Relaxed structures from a DFT study of the gas-phase abstraction GaF3 + GeH3 → GaF2 + GeH3F

They can include metastable forms and fragments. Learned potentials proposed many of the starting structures.

The products' complex (3 F, 1 Ga, 1 Ge and 3 H atoms, doublet), relaxed in ωB97X-D3(BJ):
8
pbc="F F F"
Ga -0.95 -1.629 -0.944
F -1.079 0.035 -1.611
F -0.498 -0.705 0.873
F 0.687 -2.267 -1.197
Ge 0.33 0.908 0.71
H 1.343 0.728 -0.409
H 0.958 1.017 2.102
H -0.79 1.911 0.477

The reactants' complex (3 F, 1 Ga, 1 Ge and 3 H atoms, doublet), relaxed in ωB97X-D3(BJ):
8
pbc="F F F"
Ga 0.526 0.786 -1.035
F -0.489 0.216 -2.343
F 0.161 2.339 -0.311
F 2.169 0.187 -0.932
Ge -0.497 -0.739 0.966
H -1.957 -0.294 1.027
H 0.358 -0.33 2.164
H -0.272 -2.164 0.464
